Relaxed structures from a DFT study of Fe on Ge's site at the perfect screw dislocation in Ge (Fd-3m)

They can include metastable forms and reference structures, such as a clean host or a free molecule. Learned potentials proposed many of the starting structures, and made any amorphous part.

The defect in the dipole's cell (FeGe575, charge -1, net moment 3 μB), relaxed in r2SCAN:
576
Lattice="21.2816 -19.7002 2.0054 20.7081 19.7002 -2.014 0 0 16.0607" pbc="T T T"
Ge 30.175 10.253 -1.016
Ge 27.839 9.483 -0.791
Ge 13.868 6.904 -0.656
Ge 13.87 9.363 -0.72
Ge 25.522 6.21 -0.587
Ge 16.188 10.207 -0.584
Ge 23.177 10.283 -0.577
Ge 25.487 13.589 -0.616
Ge 18.557 6.137 -0.488
Ge 20.872 6.982 -0.483
Ge 20.858 9.442 -0.528
Ge 16.183 12.668 -0.55
Ge 23.167 12.745 -0.523
Ge 18.499 13.508 -0.477
Ge 18.592 3.679 -0.339
Ge 18.472 15.967 -0.341
Ge 20.779 16.82 -0.32
Ge 20.713 19.276 -0.062
Ge 16.452 0.379 -0.025
Ge 23.342 0.44 -0.026
Ge 40.804 0.403 -0.002
Ge 14.194 -0.475 0.054
Ge 5.836 0.471 0.083
Ge 30.1 0.579 0.176
Ge 25.768 -3.639 0.443
Ge 14.119 -2.938 0.377
Ge 5.713 2.92 0.373
Ge 36.068 3.624 0.383
Ge 33.754 2.756 0.496
Ge 28.074 -2.759 0.608
Ge 8.047 3.67 0.631
Ge 11.828 -6.295 0.743
Ge 11.839 -3.876 0.666
Ge 8.046 6.15 0.738
Ge 30.445 -6.94 0.906
Ge 31.358 6.979 0.859
Ge 31.364 9.437 0.939
Ge 30.456 -9.417 0.97
Ge 10.357 9.423 1.019
Ge 9.474 -6.987 1.075
Ge 10.36 6.954 1.096
Ge 32.767 -6.154 1.236
Ge 29.008 6.289 1.187
Ge 12.694 10.198 1.24
Ge 32.756 -3.674 1.341
Ge 28.997 3.876 1.254
Ge 26.678 10.286 1.272
Ge 26.675 12.755 1.337
Ge 7.064 -2.776 1.434
Ge 12.755 2.798 1.409
Ge 15.052 6.106 1.401
Ge 24.362 7.006 1.445
Ge 17.362 9.401 1.441
Ge 24.351 9.466 1.413
Ge 15.007 13.486 1.446
Ge 26.709 2.967 1.532
Ge 22.045 6.165 1.532
Ge 17.373 6.942 1.492
Ge 19.679 10.243 1.479
Ge 19.667 12.701 1.524
Ge 21.981 13.544 1.511
Ge 4.749 -3.643 1.556
Ge 35.093 -2.934 1.587
Ge 15.074 3.644 1.554
Ge 10.757 -0.568 1.675
Ge 19.768 2.856 1.703
Ge 22.075 3.706 1.677
Ge 21.948 16.002 1.657
Ge 34.96 -0.485 1.869
Ge 17.549 -0.453 2.042
Ge 24.508 -0.357 2.048
Ge 2.287 0.438 1.983
Ge 12.974 0.369 1.968
Ge 19.851 0.402 1.992
Ge 37.284 0.374 1.978
Ge 26.793 0.562 2.026
Ge 6.974 -0.341 2.113
Ge 20.036 -16.841 2.268
Ge 22.342 -15.984 2.294
Ge 22.279 -3.676 2.33
Ge 17.602 -2.91 2.286
Ge 37.247 2.823 2.342
Ge 22.32 -13.525 2.433
Ge 19.968 -6.991 2.447
Ge 15.293 -3.754 2.386
Ge 24.597 -2.816 2.402
Ge 4.542 3.74 2.387
Ge 17.656 -12.763 2.471
Ge 24.635 -12.682 2.514
Ge 17.652 -10.3 2.526
Ge 19.971 -9.454 2.487
Ge 15.305 -6.21 2.523
Ge 22.285 -6.14 2.465
Ge 15.335 -13.607 2.557
Ge 24.635 -10.22 2.552
Ge 26.955 -6.912 2.642
Ge 10.627 -2.894 2.613
Ge 32.536 3.627 2.628
Ge 12.989 -9.493 2.728
Ge 26.952 -9.373 2.698
Ge 12.992 -7.044 2.737
Ge 29.994 0.541 2.743
Ge 29.273 -6.07 2.85
Ge 29.256 -3.565 2.796
Ge 9.201 3.006 2.765
Ge 32.541 6.098 2.784
Ge 9.104 0.595 3.048
Ge 30.175 10.262 3.005
Ge 30.193 2.939 3.147
Ge 33.973 -7.047 3.239
Ge 8.3 -6.132 3.155
Ge 11.549 6.114 3.175
Ge 8.316 -3.657 3.278
Ge 11.553 3.642 3.318
Ge 27.848 7.011 3.263
Ge 13.862 9.399 3.3
Ge 27.845 9.472 3.258
Ge 31.604 -2.874 3.372
Ge 13.873 6.932 3.365
Ge 16.188 10.215 3.432
Ge 23.173 10.273 3.437
Ge 25.483 13.574 3.386
Ge 18.548 6.129 3.524
Ge 25.526 6.191 3.452
Ge 20.865 6.973 3.529
Ge 20.854 9.433 3.484
Ge 16.177 12.674 3.464
Ge 23.164 12.734 3.489
Ge 18.493 13.516 3.54
Ge 36.273 -3.755 3.587
Ge 3.543 -2.839 3.625
Ge 16.267 2.817 3.621
Ge 25.555 3.732 3.569
Ge 38.582 -2.912 3.689
Ge 23.246 2.886 3.705
Ge 18.58 3.668 3.67
Ge 18.466 15.976 3.677
Ge 20.773 16.825 3.701
Ge 38.523 -0.453 3.927
Fe 28.056 -0.436 3.851
Ge 3.377 -0.394 3.98
Ge 21.019 -0.421 4.026
Ge 16.314 0.37 3.994
Ge 23.306 0.43 4.004
Ge 33.912 0.365 3.998
Ge 40.827 0.399 3.983
Ge 20.69 19.279 3.98
Ge 13.994 -0.491 4.103
Ge 5.636 0.457 4.064
Ge 23.519 -16.809 4.273
Ge 18.855 -16.03 4.31
Ge 18.771 -3.731 4.31
Ge 21.077 -2.876 4.293
Ge 31.659 -0.534 4.266
Ge 18.792 -6.19 4.446
Ge 14.116 -2.939 4.39
Ge 5.712 2.921 4.39
Ge 36.054 3.64 4.413
Ge 18.83 -13.569 4.457
Ge 25.806 -13.503 4.524
Ge 21.147 -12.722 4.451
Ge 21.142 -10.26 4.497
Ge 23.461 -9.416 4.544
Ge 16.478 -7.031 4.518
Ge 23.458 -6.953 4.5
Ge 25.805 -3.637 4.476
Ge 33.734 2.796 4.548
Ge 14.161 -12.793 4.614
Ge 16.479 -9.491 4.55
Ge 25.777 -6.106 4.608
Ge 11.782 -3.69 4.643
Ge 28.128 -12.687 4.701
Ge 14.163 -10.336 4.684
Ge 28.129 -10.229 4.72
Ge 11.782 -6.169 4.745
Ge 7.991 3.857 4.687
Ge 28.099 -2.706 4.758
Ge 8.001 6.277 4.769
Ge 30.458 -6.977 4.908
Ge 31.348 6.932 4.861
Ge 31.352 9.402 4.946
Ge 30.457 -9.441 4.973
Ge 10.362 9.429 5.036
Ge 9.467 -6.971 5.102
Ge 10.356 6.968 5.105
Ge 32.814 -6.291 5.235
Ge 29.037 6.105 5.208
Ge 32.823 -3.87 5.302
Ge 29.033 3.613 5.282
Ge 12.693 10.21 5.286
Ge 26.659 10.309 5.285
Ge 7.074 -2.819 5.415
Ge 15.05 6.09 5.413
Ge 24.344 9.465 5.43
Ge 26.657 12.766 5.357
Ge 12.765 2.759 5.456
Ge 26.723 2.787 5.539
Ge 22.036 6.166 5.546
Ge 17.371 6.935 5.507
Ge 24.351 7.004 5.46
Ge 17.361 9.398 5.454
Ge 19.681 10.241 5.492
Ge 19.671 12.702 5.535
Ge 15.011 13.485 5.469
Ge 21.988 13.547 5.522
Ge 4.755 -3.665 5.557
Ge 35.101 -2.94 5.597
Ge 15.082 3.622 5.572
Ge 9.073 0.548 5.69
Ge 19.757 2.856 5.715
Ge 22.065 3.707 5.684
Ge 21.959 16.008 5.667
Ge 26.818 0.278 5.783
Ge 35.156 -0.476 5.905
Ge 17.542 -0.458 6.006
Ge 6.856 -0.391 5.977
Ge 24.48 -0.408 6.046
Ge 19.827 0.4 5.975
Ge 37.421 0.373 5.994
Ge 12.856 0.324 6.131
Ge 2.284 0.434 6.05
Ge 20.04 -16.846 6.276
Ge 22.347 -15.997 6.304
Ge 22.241 -3.703 6.34
Ge 17.59 -2.913 6.291
Ge 37.267 2.817 6.346
Ge 22.323 -13.537 6.446
Ge 15.285 -3.763 6.405
Ge 24.545 -2.856 6.394
Ge 4.538 3.737 6.4
Ge 17.652 -12.76 6.489
Ge 24.638 -12.696 6.529
Ge 17.648 -10.3 6.543
Ge 19.965 -9.459 6.505
Ge 19.956 -7.002 6.466
Ge 15.3 -6.222 6.53
Ge 22.269 -6.159 6.48
Ge 15.334 -13.6 6.586
Ge 24.63 -10.238 6.567
Ge 9.202 2.871 6.633
Ge 12.974 -9.505 6.711
Ge 26.956 -9.427 6.707
Ge 12.978 -7.043 6.701
Ge 26.95 -6.964 6.652
Ge 32.493 3.626 6.685
Ge 29.282 -3.736 6.75
Ge 10.628 -3.023 6.776
Ge 32.517 6.101 6.811
Ge 29.282 -6.183 6.872
Ge 31.686 -0.623 6.925
Ge 30.17 10.24 7.012
Ge 10.727 -0.614 7.063
Ge 8.278 -6.13 7.181
Ge 31.619 -3.036 7.234
Ge 11.528 6.108 7.184
Ge 27.837 7.003 7.217
Ge 27.837 9.459 7.236
Ge 33.973 -7.034 7.302
Ge 8.277 -3.66 7.327
Ge 30.178 2.852 7.333
Ge 11.513 3.633 7.302
Ge 13.87 9.36 7.31
Ge 25.532 6.147 7.435
Ge 13.868 6.902 7.375
Ge 16.188 10.205 7.447
Ge 25.486 13.588 7.413
Ge 25.557 3.673 7.55
Ge 18.554 6.137 7.542
Ge 20.869 6.98 7.546
Ge 20.856 9.441 7.502
Ge 23.175 10.283 7.452
Ge 16.184 12.666 7.479
Ge 23.165 12.745 7.508
Ge 36.275 -3.757 7.599
Ge 3.565 -2.843 7.63
Ge 16.283 2.824 7.648
Ge 18.499 13.507 7.553
Ge 38.579 -2.911 7.714
Ge 23.232 2.877 7.708
Ge 18.589 3.678 7.689
Ge 18.474 15.966 7.689
Ge 20.78 16.822 7.711
Ge 33.824 0.313 7.861
Ge 38.523 -0.457 7.988
Ge 3.518 -0.394 8.002
Ge 20.968 -0.429 8.027
Ge 27.805 -0.419 8.002
Ge 16.451 0.377 8.003
Ge 23.261 0.423 7.985
Ge 40.806 0.403 8.023
Ge 20.714 19.277 7.965
Ge 14.192 -0.475 8.083
Ge 5.837 0.469 8.113
Ge 23.512 -16.808 8.299
Ge 18.864 -16.025 8.32
Ge 18.754 -3.731 8.324
Ge 21.059 -2.883 8.305
Ge 30.024 0.532 8.289
Ge 14.117 -2.941 8.407
Ge 5.713 2.918 8.404
Ge 36.063 3.618 8.415
Ge 18.836 -13.568 8.468
Ge 25.808 -13.505 8.549
Ge 21.15 -12.724 8.461
Ge 21.141 -10.266 8.51
Ge 16.464 -7.034 8.536
Ge 23.451 -6.966 8.511
Ge 18.778 -6.191 8.461
Ge 25.751 -3.67 8.46
Ge 33.747 2.75 8.531
Ge 14.141 -12.782 8.633
Ge 16.469 -9.494 8.567
Ge 23.458 -9.424 8.558
Ge 25.77 -6.13 8.613
Ge 28.075 -2.829 8.628
Ge 14.142 -10.313 8.699
Ge 11.837 -3.88 8.696
Ge 8.047 3.667 8.662
Ge 28.122 -12.671 8.77
Ge 28.126 -10.219 8.769
Ge 11.825 -6.301 8.773
Ge 8.046 6.146 8.771
Ge 30.468 -6.999 8.937
Ge 31.346 6.962 8.89
Ge 30.467 -9.458 9.004
Ge 31.356 9.424 8.969
Ge 9.471 -6.996 9.104
Ge 10.362 6.945 9.134
Ge 10.361 9.41 9.061
Ge 28.993 6.263 9.219
Ge 32.78 -6.177 9.264
Ge 28.982 3.841 9.286
Ge 12.697 10.189 9.273
Ge 26.677 10.281 9.294
Ge 32.779 -3.697 9.356
Ge 12.755 2.798 9.441
Ge 15.052 6.106 9.433
Ge 24.353 9.454 9.433
Ge 26.674 12.751 9.363
Ge 7.064 -2.777 9.465
Ge 17.372 6.941 9.523
Ge 24.365 6.988 9.457
Ge 17.361 9.401 9.472
Ge 19.678 10.243 9.51
Ge 15.011 13.482 9.477
Ge 21.979 13.547 9.54
Ge 4.748 -3.643 9.586
Ge 35.107 -2.94 9.614
Ge 26.704 2.897 9.59
Ge 15.074 3.643 9.586
Ge 22.044 6.162 9.559
Ge 19.665 12.702 9.555
Ge 10.758 -0.569 9.707
Ge 19.764 2.853 9.732
Ge 22.072 3.703 9.7
Ge 21.946 16.004 9.688
Ge 34.984 -0.488 9.886
Ge 26.632 0.433 9.941
Ge 24.37 -0.404 10.046
Ge 2.288 0.438 10.012
Ge 12.976 0.369 10
Ge 19.834 0.399 10.027
Ge 37.302 0.372 10
Ge 17.537 -0.456 10.077
Ge 6.973 -0.342 10.144
Ge 20.036 -16.842 10.296
Ge 22.342 -15.986 10.323
Ge 22.237 -3.702 10.349
Ge 17.595 -2.914 10.318
Ge 15.288 -3.758 10.418
Ge 24.544 -2.851 10.398
Ge 37.253 2.821 10.37
Ge 4.543 3.74 10.418
Ge 22.319 -13.528 10.463
Ge 17.651 -12.769 10.501
Ge 24.634 -12.687 10.544
Ge 19.963 -9.464 10.517
Ge 19.954 -7.004 10.476
Ge 22.268 -6.159 10.491
Ge 15.33 -13.613 10.588
Ge 17.645 -10.307 10.556
Ge 24.633 -10.227 10.582
Ge 15.299 -6.216 10.555
Ge 10.628 -2.896 10.643
Ge 26.95 -9.383 10.728
Ge 26.955 -6.925 10.669
Ge 32.542 3.636 10.667
Ge 12.982 -9.502 10.758
Ge 12.987 -7.051 10.768
Ge 29.307 -3.66 10.756
Ge 9.201 3.004 10.797
Ge 32.542 6.106 10.817
Ge 29.294 -6.132 10.869
Ge 30.09 0.584 10.932
Ge 30.174 10.264 11.034
Ge 9.104 0.594 11.079
Ge 8.299 -6.135 11.183
Ge 30.192 2.995 11.209
Ge 11.549 6.113 11.213
Ge 33.98 -7.057 11.271
Ge 8.316 -3.659 11.307
Ge 27.842 7.02 11.288
Ge 13.863 9.398 11.336
Ge 27.843 9.478 11.283
Ge 31.627 -2.906 11.383
Ge 11.553 3.641 11.353
Ge 13.873 6.932 11.399
Ge 25.483 13.574 11.413
Ge 25.522 6.195 11.471
Ge 20.855 9.433 11.512
Ge 16.189 10.214 11.465
Ge 23.174 10.272 11.457
Ge 16.177 12.674 11.499
Ge 23.165 12.733 11.514
Ge 36.279 -3.759 11.618
Ge 25.542 3.737 11.591
Ge 18.549 6.128 11.554
Ge 20.867 6.973 11.557
Ge 18.492 13.516 11.572
Ge 38.586 -2.913 11.719
Ge 3.543 -2.838 11.656
Ge 16.268 2.816 11.653
Ge 23.237 2.89 11.734
Ge 18.581 3.668 11.701
Ge 18.465 15.977 11.711
Ge 20.772 16.826 11.733
Ge 27.969 -0.344 11.897
Ge 38.534 -0.454 11.954
Ge 3.376 -0.394 12.011
Ge 16.316 0.37 12.033
Ge 23.287 0.437 12.039
Ge 33.972 0.371 12.018
Ge 40.835 0.401 12.012
Ge 20.689 19.28 12.014
Ge 13.995 -0.491 12.138
Ge 21.006 -0.422 12.064
Ge 5.635 0.458 12.095
Ge 23.52 -16.808 12.303
Ge 18.858 -16.029 12.34
Ge 18.769 -3.732 12.343
Ge 21.075 -2.877 12.325
Ge 31.76 -0.578 12.289
Ge 14.116 -2.939 12.424
Ge 5.712 2.922 12.421
Ge 36.067 3.644 12.443
Ge 18.832 -13.568 12.486
Ge 21.148 -12.721 12.481
Ge 21.142 -10.259 12.527
Ge 16.477 -7.031 12.55
Ge 23.456 -6.952 12.526
Ge 18.791 -6.19 12.477
Ge 25.747 -3.637 12.475
Ge 25.807 -13.503 12.555
Ge 14.162 -12.79 12.644
Ge 16.478 -9.49 12.58
Ge 23.461 -9.415 12.574
Ge 25.776 -6.106 12.629
Ge 28.064 -2.773 12.602
Ge 33.749 2.801 12.578
Ge 28.128 -12.687 12.733
Ge 14.163 -10.334 12.715
Ge 11.782 -3.689 12.675
Ge 7.992 3.859 12.718
Ge 28.129 -10.229 12.752
Ge 11.782 -6.168 12.775
Ge 8.001 6.279 12.8
Ge 30.462 -6.98 12.948
Ge 31.357 6.953 12.894
Ge 30.457 -9.443 13.011
Ge 31.357 9.419 12.978
Ge 9.467 -6.97 13.132
Ge 10.354 6.974 13.14
Ge 10.358 9.439 13.075
Ge 29.038 6.159 13.244
Ge 32.82 -6.298 13.264
Ge 32.826 -3.879 13.339
Ge 29.041 3.685 13.332
Ge 12.691 10.215 13.319
Ge 26.659 10.315 13.313
Ge 7.074 -2.818 13.445
Ge 15.052 6.09 13.445
Ge 26.657 12.77 13.385
Ge 12.767 2.758 13.488
Ge 17.373 6.935 13.538
Ge 24.348 7.019 13.481
Ge 17.363 9.398 13.485
Ge 24.343 9.475 13.453
Ge 19.683 10.241 13.522
Ge 15.009 13.488 13.503
Ge 4.755 -3.664 13.586
Ge 35.106 -2.94 13.626
Ge 26.711 2.924 13.603
Ge 15.084 3.622 13.604
Ge 22.037 6.17 13.576
Ge 19.672 12.702 13.565
Ge 21.99 13.545 13.551
Ge 9.072 0.549 13.721
Ge 19.76 2.857 13.746
Ge 22.065 3.711 13.718
Ge 21.96 16.007 13.697
Ge 35.186 -0.476 13.937
Ge 26.838 0.48 13.923
Ge 17.553 -0.455 14.046
Ge 6.855 -0.39 14.008
Ge 24.522 -0.379 14.049
Ge 19.842 0.403 14.024
Ge 37.443 0.375 14.024
Ge 2.283 0.436 14.083
Ge 12.856 0.324 14.164
Ge 20.044 -16.845 14.307
Ge 22.35 -15.994 14.334
Ge 17.599 -2.91 14.327
Ge 15.291 -3.759 14.437
Ge 22.259 -3.682 14.37
Ge 24.571 -2.827 14.43
Ge 37.276 2.82 14.377
Ge 4.539 3.741 14.431
Ge 22.327 -13.533 14.476
Ge 17.658 -12.754 14.519
Ge 19.971 -9.45 14.535
Ge 19.966 -6.991 14.495
Ge 22.282 -6.143 14.51
Ge 15.34 -13.594 14.615
Ge 24.641 -12.689 14.559
Ge 17.653 -10.294 14.574
Ge 24.634 -10.229 14.597
Ge 15.305 -6.217 14.562
Ge 12.98 -9.495 14.742
Ge 26.959 -9.41 14.736
Ge 12.982 -7.035 14.731
Ge 26.951 -6.943 14.679
Ge 9.202 2.873 14.663
Ge 32.513 3.648 14.709
Ge 29.258 -3.638 14.755
Ge 10.628 -3.021 14.807
Ge 32.531 6.12 14.84
Ge 29.271 -6.114 14.877
Ge 31.73 -0.612 14.903
Ge 10.726 -0.613 15.094
Ge 8.278 -6.127 15.21
Ge 11.529 6.109 15.214
Ge 33.967 -7.027 15.341
Ge 31.618 -3.014 15.257
Ge 30.199 2.906 15.35
Ge 11.513 3.635 15.332
Ge 27.838 7.034 15.257
Ge 8.277 -3.658 15.357
Ge 36.268 -3.755 15.635
Ge 25.536 3.763 15.598
Ge 38.575 -2.91 15.747
Ge 3.565 -2.843 15.66
Ge 16.286 2.825 15.678
Ge 23.241 2.894 15.743
Ge 33.844 0.321 15.882
Ge 38.52 -0.456 16.028
Ge 3.517 -0.394 16.033
Ge 21.025 -0.413 16.067
Ge 27.85 -0.324 16.079
Ge 23.513 -16.806 16.33
Ge 21.088 -2.868 16.345
Ge 18.871 -16.021 16.351
Ge 18.776 -3.719 16.358
Ge 18.841 -13.563 16.499
Ge 21.154 -12.717 16.492
Ge 21.147 -10.257 16.541
Ge 23.461 -6.95 16.543
Ge 18.791 -6.18 16.492
Ge 25.809 -13.5 16.579
Ge 16.478 -9.485 16.597
Ge 23.464 -9.411 16.588
Ge 16.474 -7.025 16.567
Ge 25.779 -6.106 16.644
Ge 14.152 -12.769 16.663
Ge 14.151 -10.301 16.729
Ge 28.123 -12.662 16.799
Ge 28.125 -10.207 16.798
